{"formula": "Ir(111) under 3% of biaxial compression", "xc": "DFT (PBEsol)", "vacuum work function [eV]": 5.61}
{"formula": "Cu", "sg": "Fm-3m", "case": "(465) surface, unreconstructed, vicinal to (111)", "xc": "r²SCAN+rVV10 on rescaled PBEsol geometries", "remark": "not checked against measurements", "vacuum work function [eV]": 4.71, "experiment": "Cu (Fm-3m): work function 4.47 eV"}
{"formula": "single pseudomorphic atomic layer of Ir on Ru(0001)", "xc": "DFT (PBEsol)", "remark": "the added element's arrangement is assumed", "vacuum work function [eV]": 5.52}
{"formula": "dinickel silicide (012) surface", "sg": "Pnma", "case": "outer planes as cut: Ni/Ni/Ni/Ni at depths of 0.0/0.1/0.5/0.6 Å, axes: 5.0 × 3.7 × 7.0 Å", "xc": "rev-vdW-DF2", "remark": "not checked against measurements", "vacuum work function [eV]": 4.92, "experiment": "Ni2Si (Pnma): work function 4.94 eV"}